Task: estimate the r²SCAN+rVV10 result for rhombohedral germanium telluride (11-20) on an orthorhombic barium bromide (100) substrate.
Answer: ideal work of separation (W_sep) 0.26 J/m2, shortest distance across the interface 2.87 Å and potential step due to the interface dipole -0.04 eV